| Formula | Symmetry | Case | Functional | Remark | Result |
|---|---|---|---|---|---|
| WMoO₆ (tungsten molybdenum oxide) | P4mm | Nb_W, 1 of 4 replaced | vdW-DF-C09 | doubtful: the cell's symmetry or starting geometry may have kept it from a lower structure | calculated widest gap near the Fermi level 0.328 eV; calculated gap between filled and empty levels 0.000 eV |
| Co-Au-Cu-In compound CoAuCuIn | F-43m | (110) facet, d_slab = 6.4 Å | PW91 | doubtful: it includes the strain energy of another functional's geometry | surface energy 0.85 J/m² |